DFT results

Hf2Ta3Mo3C8 (P1), neutral Mo-on-Ta antisite (site 2 of 3), 32-atom cell by LDA (remark: doubtful: the cells may differ in a second way, such as a distortion that only some of them made, so their differences needn't come from the stated change) → DOS near EF (about ±0.4 eV) 0.309 states/eV per atom
TiZn₆Zr₅ (Cmmm, no. 65) by PBEsol → DOS near EF (about ±0.4 eV) 0.558 states/eV per atom
Ti4InC2P (P-6m2), Mg substituting for Ti (site 2 of 2), 1 in 16 by r2SCAN+D3(BJ)-ATM → DOS near EF (about ±0.4 eV) 0.464 states/eV per atom
CoGa₃Y₄ (Pmm2, no. 25), point defect Co_Ga× (site 2 of 3), supercell size: 32 atoms by HISS → DOS near EF (about ±0.4 eV) 0.688 states/eV per atom
Ge₂LaRu₂Sr (P4mm, no. 99), point defect V_Sr×, supercell size: 24 atoms by PBEsol → DOS near EF (about ±0.4 eV) 0.565 states/eV per atom
BaIn₆Pt₄ (P-6m2, no. 187), point defect Pb_In (12-fold site), site fraction 1/18 by r2SCAN → DOS near EF (about ±0.4 eV) 0.343 states/eV per atom
Al₂CMn₂Y (P4/mmm, no. 123), point defect Mn_Al×, supercell size: 24 atoms by SCAN+rVV10 → DOS near EF (about ±0.4 eV) 0.441 states/eV per atom, spin polarization near the Fermi level -22.24 %, net spin magnetic moment per cell 14.27 Bohr magnetons, maximum site-projected spin moment 3.637 Bohr magnetons
Mo₃Se₆Te₂Ti (Imm2, no. 44) by LDA → DOS near EF (about ±0.4 eV) 0.457 states/eV per atom
Al₉Mo₂Pt (R3, no. 146), point defect V_Mo× (next to 12 Al), supercell size: 48 atoms by HSE06 → DOS near EF (about ±0.4 eV) 0.355 states/eV per atom
NiAs-type CuSn (P6₃/mmc, no. 194), point defect Ga_Sn, site fraction 1/16 by AM05 → DOS near EF (about ±0.4 eV) 0.299 states/eV per atom
Pt7Ag6 (R-3m) by v2-sregTM → DOS near EF (about ±0.4 eV) 0.513 states/eV per atom
CGe₂Si₃ (Cm, no. 8), point defect Geᵢ×, supercell size: 36 atoms by PBEsol → DOS near EF (about ±0.4 eV) 0.104 states/eV per atom
Al₂Hf₃InNiRh₂ (Cm, no. 8), point defect Al_Rh×, supercell size: 27 atoms by PBEsol → DOS near EF (about ±0.4 eV) 0.415 states/eV per atom
Mg9In4 (I4/m), Au substituting for Mg (site 3 of 3), 1 in 27 by HSE12s → DOS near EF (about ±0.4 eV) 0.345 states/eV per atom
FeCo14Ge (P4/mmm) by r2SCAN → DOS near EF (about ±0.4 eV) 0.785 states/eV per atom, spin polarization near the Fermi level -65.80 %, maximum site-projected spin moment 2.812 Bohr magnetons
TiTaNiAl5 (P4/mmm), Cd substituting for Al (next to 8 Al and 4 Ta), 1 in 20 by r2SCAN → DOS near EF (about ±0.4 eV) 0.677 states/eV per atom, spin polarization near the Fermi level 2.39 %, maximum site-projected spin moment 0.743 Bohr magnetons